Calculated properties

1. Rh6Sc2B [Fm-3m], neutral vacant Rh site, 36-atom cell, from the pure elements: r2SCAN+SOC (remark: doubtful: it includes the strain energy of another functional's geometry) E_form 2.18 eV
2. delta-AuSn [P63/mmc]: MS1 D(E) averaged from about 0.4 eV below to about 0.4 eV above E_F 0.334 states/eV per atom
3. Pd12Sc3Mg [P4/mmm]: r2SCAN meta-GGA D(E) averaged from about 0.4 eV below to about 0.4 eV above E_F 0.714 states/eV per atom
4. Ge2Si [P1], Bi on the Ge site (site 2 of 8), 1 in 16: r2SCAN meta-GGA cell parameter a 4.024 Å, lattice parameter b 6.523 Å, lattice constant c 10.50 Å, average distance from the impurity site to the 4 nearest atoms 2.677 Å, relative change in volume per atom 3.505 %
5. cinnabar (mercury(II) sulfide) [P3_221], Ga on the Hg site, 1 in 12: HSE06+D3(BJ) calculated widest band gap in the vicinity of the Fermi level 0.714 eV, calculated HOMO-LUMO energy gap ΔE_HL 0.000 eV; vs lab value: undoped HgS (P3121): band gap = 2.1 eV (red form)
6. MgTi5Ni6 [C2/m], Ag substituting for Ti (site 2 of 3), 1 in 10: HSE06 hybrid DFT substitution energy E_sub 0.42 eV
7. SnCuHf [P4/nmm], Mn on the Hf site, 1 in 8: GGA-PBEsol (remark: doubtful) D(E) averaged from about 0.4 eV below to about 0.4 eV above E_F 0.612 states/eV per atom, total magnetic moment per cell 0.222 μB, largest single-site spin moment (m_max) 0.193 μB
8. AgNi6S8 [R-3]: GGA-PBEsol D(E) averaged from about 0.4 eV below to about 0.4 eV above E_F 0.574 states/eV per atom
9. orthorhombic silicon(IV) sulfide, Br on the S site, 1 in 32: r2SCAN+D3(BJ) total magnetic moment per cell 1 μB, largest single-site spin moment (m_max) 0.156 μB
10. PtB [P-3m1]: HISS+SOC calculated bandgap energy 0.00 eV
11. AgLaMg2 [F-43m]: r2SCAN+D3(BJ) D(E) averaged from about 0.4 eV below to about 0.4 eV above E_F 0.551 states/eV per atom
12. Ta2Se [P4/nmm], Ir on the Ta site (13-fold site), 1 in 16: r2SCAN+rVV10+SOC D(E) averaged from about 0.4 eV below to about 0.4 eV above E_F 0.504 states/eV per atom
13. V3Se4 [C2/m], (010) surface, 5.0 Å film: HSE06 hybrid DFT (remark: not the ground state) largest single-site spin moment (m_max) 2.156 μB
14. AgAu8Pd2, (110)-oriented film, about 8 Å thick (on the ordered crystal's own axes): N12 D(E) averaged from about 0.2 eV below to about 0.2 eV above E_F 0.284 states/eV per atom
15. Ra2CaWO6 [Fm-3m]: GGA-PBEsol (remark: without LO-TO splitting) highest phonon wavenumber at q = 0 (without LO–TO splitting) 810 cm⁻¹
16. CrMg3N4 [Pmn2_1]: HSE06 hybrid DFT calculated widest band gap in the vicinity of the Fermi level 2.984 eV, calculated HOMO-LUMO energy gap ΔE_HL 2.984 eV